Calculated properties

CoTi2O2(PO4)2 in P2_1/c, No. 14 / r2SCAN+U / cell volume per atom: 12 Å³/atom